MnGdLiO$_{3}$ [Cmcm, No. 63] by r2SCAN+U => effective density of states in the valence band at 300 K 9.5e+19 cm^-3, splitting between the top valence band and the next same-spin band 0.08 eV, ΔE to VB top of opposite spin 0.49 eV
TiMoTe3F [P3m1] by r2SCAN+rVV10 => effective density of states in the valence band at 300 K 7e+19 cm^-3, splitting between the top valence band and the next same-spin band 0.00 eV, ΔE to VB top of opposite spin 0.11 eV
MoSi$_{2}$O$_{6}$ [C2/c, No. 15] by r2SCAN+U => effective density of states in the valence band at 300 K 2.1e+20 cm^-3, splitting between the top valence band and the next same-spin band 0.10 eV, ΔE to VB top of opposite spin 1.75 eV
Fe$_{3}$Cr$_{2}$SbP$_{6}$O$_{24}$ [P1, No. 1] by r2SCAN+U => effective density of states in the valence band at 300 K 3.2e+20 cm^-3, splitting between the top valence band and the next same-spin band 1.14 eV, ΔE to VB top of opposite spin 0.43 eV
NiRb$_{3}$Cs$_{3}$F$_{8}$ [R-3m, No. 166] by r2SCAN+U => effective density of states in the valence band at 300 K 1.4e+21 cm^-3, splitting between the top valence band and the next same-spin band 0.00 eV, ΔE to VB top of opposite spin 0.22 eV
PuYLi$_{2}$S$_{4}$ [P2/m, No. 10] by DFT (r2SCAN) => effective density of states in the valence band at 300 K 5.8e+19 cm^-3, splitting between the top valence band and the next same-spin band 0.05 eV, ΔE to VB top of opposite spin 1.54 eV
Ru$_{2}$Ga$_{2}$Cu$_{3}$CaO$_{12}$ [Pn-3, No. 201] by DFT (r2SCAN) => effective density of states in the valence band at 300 K 4e+19 cm^-3, splitting between the top valence band and the next same-spin band 0.00 eV, ΔE to VB top of opposite spin 0.09 eV